At the ωB97M-V/C-PCM//B3LYP-D4 level, the cleavage of the Sn–O bond in the tin-oxo resist model cluster Sn(OH)3-OSn(OH)2CH3 by aqueous HCl (via initial addition of the incoming ligand to the metal, 1 M etchant as a preformed complex, 3 added explicit waters) (remark: this method missed its lab check; the metal has fewer neighbors than in many solids, so may react far more easily than its film; the metal may hold too few waters; ωB97M-V's barriers on metals are below measured ones; forms with a further bridge, which can be much lower, were left out) shows a free energy of activation ΔG_act (25 °C, max. rise from reactants or any prior minimum) of 34.0 kJ mol⁻¹ and a log10 of the reaction rate per bond in 1/s from the Eyring equation at 25 °C with the preassociated etchant complex at 1 M of 6.8. At the ωB97M-V/SMD//B3LYP-D4 level, the aqueous oxidation of the Ga-As bond of Ga(OH)2(H2O)-AsH2 (a cluster model of GaAs) by H2O2 (3 further explicit waters, etchant at 1 mol/L, an alternative to the lowest path found, one-step oxidation) (remark: this method missed its lab check; probably too high, as this functional overestimates saddles with a long O-O bond; the metal has fewer neighbors than in many solids, so may react far more easily than its film; the metal may hold too few waters; ωB97M-V's barriers on metals are below measured ones) shows a free energy of activation ΔG_act (25 °C, max. rise from reactants or any prior minimum) of 122.8 kJ mol⁻¹. At the r2SCAN-D4/SMD//B3LYP-D4 level, the breaking of the silicon–silicon bond in SiH3-SiH3 (a molecular model of silicon) by the HF2⁻ ion in water (associative pathway, 4 additional explicit waters, etchant concentration 1 mol/L) (remark: this method missed its lab check) shows a free energy of activation ΔG_act (25 °C, max. rise from reactants or any prior minimum) of 94.1 kJ mol⁻¹ and a common logarithm of the transition-state theory (TST) rate per bond per second in 1 molar etchant at 25 °C of -3.7. According to LC-ωPBE-D3(BJ)/SMD//B3LYP-D4, Si–N bond cleavage by H3PO4 together with H3O⁺ in the silicon nitride cluster model SiF3-N(SiH3)2 in aqueous solution (reactants plus 3 explicit H2O, preformed etchant complex conc. 1 M, associative mechanism) (remark: this method missed its lab check; ωB97M-V's Si-N barriers are far below those from measured etch rates) has a free energy of activation ΔG_act (25 °C, max. rise from reactants or any prior minimum) of 40.6 kJ mol⁻¹ and a log10 of the reaction rate per bond in 1/s from the Eyring equation at 25 °C with the preassociated etchant complex at 1 M of 5.7. At the LC-ωPBE-D3(BJ)/SMD//B3LYP-D4 level, Ge–O bond cleavage in Ge(OGeH3)(OH)2-OGeH3 (a cluster model of GeO2) by H2O2 in aqueous solution with the reagent's O–O bond left intact (associative pathway, 3 additional explicit waters, etchant concentration 1 mol/L) (remark: this method missed its lab check) shows a free energy of activation ΔG_act (25 °C, max. rise from reactants or any prior minimum) of 61.4 kJ mol⁻¹ and a common logarithm of the transition-state theory (TST) rate per bond per second in 1 molar etchant at 25 °C of 2.0. According to PBE0-D3(BJ)/SMD//B3LYP-D4, the aqueous cleavage of the Si-N bond of Si(OH)3-N(CH3)SiH3 (a cluster model of SiCN) by OH⁻ (3 further explicit waters, etchant at 1 mol/L, associative path) (remark: this method missed its lab check; ωB97M-V's Si-N barriers are far below those from measured etch rates) has a free energy of activation ΔG_act (25 °C, max. rise from reactants or any prior minimum) of 68.3 kJ mol⁻¹ and a common logarithm of the transition-state theory (TST) rate per bond per second in 1 molar etchant at 25 °C of 0.8. According to ωB97M-V/C-PCM//B3LYP-D4, the aqueous cleavage of the Si-N bond of SiF2-NH in the ring SiF2NH(SiH2NH)3 (a cluster model of silicon nitride) by HF (3 further explicit waters, etchant at 1 mol/L, an alternative to the lowest path found, associative path) (remark: this method missed its lab check; ωB97M-V's Si-N barriers are far below those from measured etch rates) has a free energy of activation ΔG_act (25 °C, max. rise from reactants or any prior minimum) of 47.4 kJ mol⁻¹. According to ωB97M-V/SMD//B3LYP-D4, the aqueous oxidation of the Ge-Si bond of Ge(OH)2-Si on an edge of a ten-atom cage cut from silicon and capped with H, as on a (100) face, with Si elsewhere (a cluster model of SiGe) by HO2⁻ (3 further explicit waters, etchant at 1 mol/L, multistep oxidation) (remark: this method missed its lab check; ωB97M-V's barriers for Ge and SiGe are far above those from measured etch rates) has a free energy of activation ΔG_act (25 °C, max. rise from reactants or any prior minimum) of 32.3 kJ mol⁻¹ and a common logarithm of the transition-state theory (TST) rate per bond per second in 1 molar etchant at 25 °C of 7.1.